r2SCAN run on Ni3K4Si12P8 (Pm-3n, No. 223) finished: energy of formation = -0.2 eV/atom
Boltzmann transport with scattering in proportion to the density of states (r²SCAN's bands fitted to HSE06's, with spin-orbit coupling) run on GeSbSe (Pnna, No. 52), temperature: 600, bands: hse06, doping: 19 finished: Seebeck coefficient with 10¹⁹ electrons per cm³ at 600 K, with scattering in proportion to the density of states = -287 μV/K, Seebeck coefficient with 10¹⁹ holes per cm³ at 600 K, with scattering in proportion to the density of states = 352 μV/K
r²SCAN+rVV10 run on Li8N6O20 (C2/c, No. 15) finished: density = 2.43 g/cm³, energy above competing phases = 19 meV/atom, cohesive energy = 4.01 eV/atom
r2SCAN run on AgSi2BP4 (I-42m, No. 121) finished: bulk modulus = 113 GPa